r²SCAN+rVV10 run on rhombohedral Nb4Te3 (space group No. 166) finished: energy of formation = 0.1 eV/atom
PW91 run on PbBi2Te4 (space group I-4m2) finished: energy of formation = -0.2 eV/atom; vs measured: PbBi2Te4 (R-3m): formation enthalpy -150 kJ/mol
LAK run on orthorhombic SnTiS4 (space group No. 74) (remark: doubtful: it includes the strain energy of another functional's geometry) finished: energy of formation = -0.9 eV/atom
PET-OMAD-S (machine-learned potential) run on hexagonal NbTa2C3 (space group No. 187) finished: energy of formation = -0.3 eV/atom
LAK run on rhombohedral Al2NP (space group No. 160) (remark: doubtful: it includes the strain energy of another functional's geometry) finished: energy of formation = -0.8 eV/atom
PBEsol run on rhombohedral NiLiPO4 (space group No. 148) (remark: doubtful: it includes the strain energy of another functional's geometry) finished: energy of formation = -1.8 eV/atom
PBE run on cubic perovskite AlYO3 (space group No. 221) (remark: doubtful: it includes the strain energy of another functional's geometry) finished: energy of formation = -3.1 eV/atom; vs measured: AlYO3 (perovskite, Pnma): formation enthalpy -1813.4 kJ/mol (298 K)
MACE-MPA-0+D3(BJ) (machine-learned potential) run on Ce2HfO6 (space group P-3m1) finished: energy of formation = -3.7 eV/atom
PET-OMat-S (machine-learned potential) run on In2Sb2SeSTe4 (space group Imm2) finished: energy of formation = -0.1 eV/atom
r²SCAN+rVV10 run on tetragonal TiLiO3 (space group No. 99) finished: energy of formation = -2.5 eV/atom
AM05 run on orthorhombic AlIn2P2Sb (space group No. 44) finished: energy of formation = -0.2 eV/atom
WC run on rhombohedral Ag2F3 (space group No. 167) finished: energy of formation = -1.1 eV/atom
PET-OMat-S (machine-learned potential) run on chalcopyrite InLiSe2 finished: energy of formation = -0.9 eV/atom
PET-OMat-S (machine-learned potential) run on MgZnSSe (space group Pmm2) finished: energy of formation = -1.0 eV/atom
PBE run on monoclinic TiWTa2O8 (space group No. 6) finished: energy of formation = -2.5 eV/atom
PET-OMat-S (machine-learned potential) run on ZnTiH6 (space group Imma) (remark: doubtful: it relaxed to a cell whose proportions differ from the given one's by over 8%) finished: energy of formation = 0.1 eV/atom
PET-MAD-S 1.6 (machine-learned potential) run on tetragonal Na2KSbI6 (space group No. 83) finished: energy of formation = -1.1 eV/atom
LDA run on rhombohedral Pb4SeTe3 (space group No. 166) finished: energy of formation = -0.4 eV/atom
MACE-MPA-0+D3(BJ) (machine-learned potential) run on tetragonal HgLi2SiTe4 (space group No. 121) finished: energy of formation = -0.4 eV/atom
revPBE run on rhombohedral NiBiO3 (space group No. 161) (remark: doubtful: it includes the strain energy of another functional's geometry) finished: energy of formation = -0.9 eV/atom
PBEsol run on tetragonal Ni2MnCo2Ru5 (space group No. 123) finished: energy of formation = 0.3 eV/atom
SevenNet-0 (machine-learned potential) run on LaYTa2O8 (space group C2) finished: energy of formation = -3.3 eV/atom
PBE+U run on Rb2Ni6O7 (space group Pnnm) finished: energy of formation = -1.1 eV/atom
PBE+U run on monoclinic CrGe9O20 (space group No. 12) finished: energy of formation = -2.1 eV/atom